Q: What does PBEsol give for CsVSSe₂ (space group P-1)?
A: The speed of sound (longitudinal, polycrystalline) is 2.599 km s⁻¹, the aggregate shear-wave velocity VS is 1.436 km s⁻¹ and the Debye temperature derived from elastic moduli is 156.8 K.

Task: estimate the PET-OMAD-S (machine-learned potential) result for alpha-Rh₂As.
Answer: speed of sound (longitudinal, polycrystalline) 5.267 km s⁻¹, aggregate shear-wave velocity VS 2.590 km s⁻¹ and Debye temperature derived from elastic moduli 349.4 K

Q: What does PBEsol give for ordered In₀.₄Al₀.₆As (space group Imm2)?
A: The speed of sound (longitudinal, polycrystalline) is 4.903 km s⁻¹, the aggregate shear-wave velocity VS is 2.716 km s⁻¹ and the Debye temperature derived from elastic moduli is 308.9 K.

Q: What does PBEsol give for Rb2ScInI2Br4 (space group P-1)?
A: The speed of sound (longitudinal, polycrystalline) is 2.302 km s⁻¹, the aggregate shear-wave velocity VS is 1.077 km s⁻¹ and the Debye temperature derived from elastic moduli is 107.5 K.

Task: estimate the PBEsol result for LuAu₄In (space group Cmmm).
Answer: speed of sound (longitudinal, polycrystalline) 3.316 km s⁻¹, aggregate shear-wave velocity VS 1.495 km s⁻¹ and Debye temperature derived from elastic moduli 189.0 K

Task: estimate the PBEsol result for La₂NiRhGe₆ (space group Amm2).
Answer: speed of sound (longitudinal, polycrystalline) 4.727 km s⁻¹, aggregate shear-wave velocity VS 2.547 km s⁻¹ and Debye temperature derived from elastic moduli 318.1 K

Q: What does SevenNet-0 (machine-learned potential) give for W₃Ir (space group Pm-3n)?
A: The speed of sound (longitudinal, polycrystalline) is 4.795 km s⁻¹, the aggregate shear-wave velocity VS is 2.009 km s⁻¹ and the Debye temperature derived from elastic moduli is 269.1 K.

Task: estimate the r2SCAN result for Al4PAs3 (space group Pm).
Answer: speed of sound (longitudinal, polycrystalline) 6.436 km s⁻¹, aggregate shear-wave velocity VS 3.664 km s⁻¹ and Debye temperature derived from elastic moduli 431.1 K

Task: estimate the PBEsol result for FePb2 (space group Fmmm).
Answer: speed of sound (longitudinal, polycrystalline) 3.130 km s⁻¹, aggregate shear-wave velocity VS 1.786 km s⁻¹ and Debye temperature derived from elastic moduli 214.0 K

Q: What does HISS give for FeRhCoSi (space group F-43m) (remark: doubtful: the cell is unstable against strain in DFT)?
A: The speed of sound (longitudinal, polycrystalline) is 6.590 km s⁻¹, the aggregate shear-wave velocity VS is 3.586 km s⁻¹ and the Debye temperature derived from elastic moduli is 516.3 K.

Q: What does PBEsol give for KAuSeS (space group Pmc2₁)?
A: The speed of sound (longitudinal, polycrystalline) is 2.699 km s⁻¹, the aggregate shear-wave velocity VS is 1.450 km s⁻¹ and the Debye temperature derived from elastic moduli is 163.5 K.

Q: What does PBEsol give for Y3HfZr2P6 (space group C2/m)?
A: The speed of sound (longitudinal, polycrystalline) is 6.118 km s⁻¹, the aggregate shear-wave velocity VS is 3.542 km s⁻¹ and the Debye temperature derived from elastic moduli is 434.1 K.

Task: estimate the PBEsol result for ordered Mo₀.₅W₀.₅GeSi (space group C2/m).
Answer: speed of sound (longitudinal, polycrystalline) 6.779 km s⁻¹, aggregate shear-wave velocity VS 4.263 km s⁻¹ and Debye temperature derived from elastic moduli 578.6 K

Task: estimate the HSE06 result for Cu₄SnPbTe₆ (space group Cm).
Answer: speed of sound (longitudinal, polycrystalline) 3.429 km s⁻¹, aggregate shear-wave velocity VS 1.827 km s⁻¹ and Debye temperature derived from elastic moduli 196.8 K

Task: estimate the PBEsol result for Ti₂CuAl₃ (space group Pm) (remark: doubtful: it relaxed to a cell whose proportions differ from the given one's by over 8%).
Answer: speed of sound (longitudinal, polycrystalline) 6.785 km s⁻¹, aggregate shear-wave velocity VS 3.801 km s⁻¹ and Debye temperature derived from elastic moduli 508.6 K

Task: estimate the PBEsol result for VMoIr₆ (space group Fm-3m).
Answer: speed of sound (longitudinal, polycrystalline) 5.941 km s⁻¹, aggregate shear-wave velocity VS 3.510 km s⁻¹ and Debye temperature derived from elastic moduli 480.6 K

Task: estimate the PBEsol result for Ba₃Hf₂TiP₆ (space group C2/m).
Answer: speed of sound (longitudinal, polycrystalline) 4.713 km s⁻¹, aggregate shear-wave velocity VS 2.667 km s⁻¹ and Debye temperature derived from elastic moduli 310.7 K

Q: What does HSE06 give for ScInGaAl3P6 (space group P3)?
A: The speed of sound (longitudinal, polycrystalline) is 6.400 km s⁻¹, the aggregate shear-wave velocity VS is 3.321 km s⁻¹ and the Debye temperature derived from elastic moduli is 393.5 K.

Q: What does PBEsol give for Ti₆Ga₂BC (space group C2/m)?
A: The speed of sound (longitudinal, polycrystalline) is 7.279 km s⁻¹, the aggregate shear-wave velocity VS is 4.346 km s⁻¹ and the Debye temperature derived from elastic moduli is 592.9 K.

Q: What does PBEsol give for HfNbMn2 (space group P4/mmm)?
A: The speed of sound (longitudinal, polycrystalline) is 5.365 km s⁻¹, the aggregate shear-wave velocity VS is 2.751 km s⁻¹ and the Debye temperature derived from elastic moduli is 376.4 K.

Task: estimate the PBEsol result for FeCo₂Pd (space group P4mm).
Answer: speed of sound (longitudinal, polycrystalline) 5.895 km s⁻¹, aggregate shear-wave velocity VS 3.085 km s⁻¹ and Debye temperature derived from elastic moduli 451.2 K

Task: estimate the PBEsol result for Sc2Zn2Sn (space group Cmmm).
Answer: speed of sound (longitudinal, polycrystalline) 4.921 km s⁻¹, aggregate shear-wave velocity VS 2.795 km s⁻¹ and Debye temperature derived from elastic moduli 349.2 K

Task: estimate the PBEsol result for Cd3Sn3Bi2AsSb3 (space group Cm).
Answer: speed of sound (longitudinal, polycrystalline) 2.942 km s⁻¹, aggregate shear-wave velocity VS 1.321 km s⁻¹ and Debye temperature derived from elastic moduli 136.8 K

Task: estimate the PBEsol result for Sc₆SnSi₂Te₃ (space group C2/m) (remark: doubtful: it relaxed to a cell whose proportions differ from the given one's by over 8%).
Answer: speed of sound (longitudinal, polycrystalline) 4.895 km s⁻¹, aggregate shear-wave velocity VS 2.710 km s⁻¹ and Debye temperature derived from elastic moduli 316.1 K